Simulation summary

Mn2CoSi (F-43m), on the lattice of Mn2RuSi by OFR2 (remark: doubtful) -> density of electronic states g(E) within roughly 0.2 eV on either side of the Fermi level 0.601 states/eV per atom, average electron speed at the Fermi level 1.967 10⁵ m/s, spin polarization ratio near the Fermi energy 99.77 %, maximum local spin moment 2.938 Bohr magnetons
Nb<sub>6</sub>NiPt (Pm-3) by HSE06 -> density of electronic states g(E) within roughly 0.2 eV on either side of the Fermi level 0.768 states/eV per atom, VRH shear modulus G 97.14 GPa, E<sub>Hill</sub> 252.8 GPa, C11 415.4 GPa, C12 110.1 GPa, C44 71.19 GPa
Rh<sub>5</sub>Cd (P4/mmm), under uniaxial strain of +2.4% in the [110] direction, other dimensions fixed by r²SCAN -> density of electronic states g(E) within roughly 0.2 eV on either side of the Fermi level 1.319 states/eV per atom, E(ε) − E(0) 8.889 meV/atom, uniaxial stress (tension positive) 7.774 GPa
WRuAl (I4mm) by HSE06 -> density of electronic states g(E) within roughly 0.2 eV on either side of the Fermi level 0.362 states/eV per atom, average electron speed at the Fermi level 5.973 10⁵ m/s
Ta4C (I41/amd), on the lattice of V4C by optB88-vdW -> density of electronic states g(E) within roughly 0.2 eV on either side of the Fermi level 0.605 states/eV per atom
tungsten diarsenide (C2/m), (001) biaxial strain, ε = -0.5% by HSE06 -> density of electronic states g(E) within roughly 0.2 eV on either side of the Fermi level 0.206 states/eV per atom, E(ε) − E(0) 0.805 meV/atom, ⟨σ<sub>∥</sub>⟩ (tension positive) -1.725 GPa
MnMo4 (R-3m) by PBEsol+SOC (remark: not the ground state) -> density of electronic states g(E) within roughly 0.2 eV on either side of the Fermi level 1.042 states/eV per atom, maximum local spin moment 2.346 Bohr magnetons, maximum absolute local orbital moment 0.037 Bohr magnetons
MnGaSn (I4mm) by r²SCAN+SOC (remark: not the ground state) -> density of electronic states g(E) within roughly 0.2 eV on either side of the Fermi level 0.717 states/eV per atom, maximum local spin moment 2.934 Bohr magnetons, maximum absolute local orbital moment 0.028 Bohr magnetons